First-principles data

ZnNiLa2 (No. 11) by r²SCAN -> ε_2 at 0.5 eV excluding the intraband (Drude) term 78, ε_2 at 0.75 eV excluding the intraband (Drude) term 56, ε_2 at 1 eV excluding the intraband (Drude) term 47, ε_2 at 1.25 eV excluding the intraband (Drude) term 34, ε_2 at 1.5 eV excluding the intraband (Drude) term 25, ε_2 at 2 eV excluding the intraband (Drude) term 16